DFT (PBEsol) gives Ni7Zn3 (C2/m) a total magnetic moment per atom of 0.16 μ_B/atom.
DFT (r2SCAN) gives FeGa2Al6 (P-62m) a total magnetic moment per atom of 0.05 μ_B/atom.
HISS predicts that V6AlSn (Pm-3) has a total magnetic moment per atom of 0.37 μ_B/atom.
hybrid DFT (HSE06) gives GdAgAl4Ge2 (R-3m) a total magnetic moment per atom of 0.89 μ_B/atom.
HSE06+D3 predicts that C16H28CuN2O2 (C2/c) has a total magnetic moment per atom of 0.02 μ_B/atom.
r2SCAN+rVV10 predicts that Zn2CrS4 (Fmm2) has a total magnetic moment per atom of 0.29 μ_B/atom.
r2SCAN+rVV10 gives Mn6SiC2F6 (P-31m) a total magnetic moment per atom of 1.60 μ_B/atom.
LDA+U predicts that RbLi2CrO4 (I-42m) (spins antiparallel between neighbouring (101) planes) has a total magnetic moment per atom of 0.00 μ_B/atom.
LDA+U gives Cu2VSeO3 (Cm) a total magnetic moment per atom of 0.14 μ_B/atom.
DFT (PBEsol) gives VW3Se7Te (P3m1) a total magnetic moment per atom of 0.07 μ_B/atom.
LAK predicts that Sr2FeCrSe6 (Fm-3m) (at 8 GPa) has a total magnetic moment per atom of 0.73 μ_B/atom.
hybrid DFT (HSE06) predicts that Mg2MnTeO6 (P1) (uud state) has a total magnetic moment per atom of 0.17 μ_B/atom.
r2SCAN+rVV10 predicts that Fe4B3 (C2/c) has a total magnetic moment per atom of 1.14 μ_B/atom.
HISS predicts that MnFeZn4 (Immm) ([100], [001] shear strain component = +1.12%) has a total magnetic moment per atom of 1.08 μ_B/atom.
HSE06+D3(BJ) gives ordered VS0.5Se1.5 (Pmm2) (lattice fixed to that of Mo2SSe3) a total magnetic moment per atom of 0.33 μ_B/atom.
DFT (PBEsol) predicts that CrAs2 (chromium diarsenide) (Pnnm) (remark: not the ground state) has a total magnetic moment per atom of 0.67 μ_B/atom.
hybrid DFT (HSE06) predicts that UGeS (P4/nmm) has a total magnetic moment per atom of 0.70 μ_B/atom.
hybrid DFT (HSE06) predicts that Nd2MnO4 (I4/mmm) (lattice fixed to that of Nd2CuO4) has a total magnetic moment per atom of 1.29 μ_B/atom.
rVV10 gives VSn2S6 (C2/m) a total magnetic moment per atom of 0.11 μ_B/atom.
rMS-RPBEl predicts that WVS2Se2 (P-6m2) has a total magnetic moment per atom of 0.15 μ_B/atom.
WC gives MnSi (manganese monosilicide) (P213) (lattice fixed to that of WSi) a total magnetic moment per atom of 1.01 μ_B/atom. As measured, unstrained MnSi (B20, P213) has a saturation moment per atom of 0.2 μB (spontaneous moment per Mn; helimagnetic in zero field).
DFT (r2SCAN) gives IrCo2Cu2Al (Imm2) a total magnetic moment per atom of 0.70 μ_B/atom.
LAK predicts that IrAu5 (C2/m) has a total magnetic moment per atom of 0.14 μ_B/atom.
DFT (PBEsol) predicts that ScMnSi (Pnma) (lattice fixed to that of ScMnGe) has a total magnetic moment per atom of 0.00 μ_B/atom.
DFT (r2SCAN) gives Mn2Fe2Pt4Ni5 (Cm) a total magnetic moment per atom of 1.46 μ_B/atom.
hybrid DFT (HSE06) predicts that LiNbO3-type TiMnO3 (at p = 5 GPa) has a total magnetic moment per atom of 0.00 μ_B/atom.
DFT (r2SCAN) predicts that ScNb4Fe5 (P4/mmm) (uniaxial strain ∥ [100]: +1.2%) has a total magnetic moment per atom of 0.37 μ_B/atom.
DFT (r2SCAN) gives ScFeC2 (Amm2) a total magnetic moment per atom of 0.40 μ_B/atom.
DFT (LDA) gives Cu3Au-type PtNi3 ((111) plane strained biaxially by +2%, remaining dimensions unchanged) a total magnetic moment per atom of 0.58 μ_B/atom. Measurements on unstrained PtNi3 (Cu3Au type, Pm-3m) find a saturation moment per atom of 0.415 μB (0 K, ordered state).
OFR2 predicts that Ca2MnO3 (Immm) (+3.6% [010] uniaxial strain, lateral dimensions fixed) has a total magnetic moment per atom of 0.00 μ_B/atom.
HSE12s predicts that SiMnSe4 (C2/m) ((100) plane strained biaxially by +1%, remaining dimensions unchanged) has a total magnetic moment per atom of 0.50 μ_B/atom.
hybrid DFT (HSE06) predicts that UWB4 (Cmmm) (remark: doubtful) has a total magnetic moment per atom of 0.27 μ_B/atom.